Computed values

alpha-germanium, phosphorus–bismuth defect pair (PGe–BiGe), at the measured lattice, charge 0, atom: Ge with 1 P at 2.36 Å and 3 Ge at 2.45 to 2.47 Å, 2.4 Å from the defect | DFT (r2SCAN) | Bader charge of Ge (ground state): 0.15 e | change in the Bader charge of Ge (from the perfect crystal): 0.15 e